First-principles data

orthorhombic Mn$_{3}$SbTe$_{2}$ (space group Cmcm)
functional: r2SCAN
net magnetization: 0.00 μ_B/atom

Ba2LaTaO6 (space group P21/c)
functional: HSE06
net magnetization: 0.00 μ_B/atom

hexagonal Pm$_{2}$O$_{3}$
functional: r2SCAN
remark: 4f moments left out
net magnetization: 0.00 μ_B/atom

hexagonal VMo$_{2}$P$_{3}$ (space group P-6m2)
functional: r2SCAN
net magnetization: 0.00 μ_B/atom

orthorhombic Li$_{2}$MnOS (space group Imma)
functional: r2SCAN
net magnetization: 0.00 μ_B/atom

hexagonal CaO$_{2}$H$_{2}$ (space group P6$_{3}$mc)
functional: PBE
net magnetization: 0.00 μ_B/atom

hexagonal RbAlSiO$_{4}$ (space group P6$_{3}$)
functional: r2SCAN+rVV10
net magnetization: 0.00 μ_B/atom

monoclinic CoNi$_{3}$Ge$_{3}$Sb (space group Pm)
functional: r2SCAN
net magnetization: 0.00 μ_B/atom

monoclinic Na$_{2}$Ge$_{3}$P$_{3}$ (space group C2/m)
functional: r2SCAN
net magnetization: 0.00 μ_B/atom

tetragonal Sr$_{2}$AlPaO$_{6}$ (space group I4/m)
functional: r2SCAN
net magnetization: 0.00 μ_B/atom

cubic Cu$_{3}$AsS$_{4}$ (space group P-43m)
functional: r2SCAN
net magnetization: 0.00 μ_B/atom

Nb2FeCoB2 (space group Pmc21)
functional: r2SCAN
net magnetization: 0.50 μ_B/atom

orthorhombic ScNiZn (space group Cmcm)
functional: r2SCAN
net magnetization: 0.00 μ_B/atom

rhombohedral TlWF$_{6}$ (space group R-3m)
functional: HSE06
net magnetization: 0.12 μ_B/atom

orthorhombic Li$_{2}$SmTl$_{4}$ (space group Pmma)
functional: r2SCAN
remark: 4f moments left out
net magnetization: 0.00 μ_B/atom

tetragonal LiCoAs (space group P4/nmm)
functional: r2SCAN
net magnetization: 0.00 μ_B/atom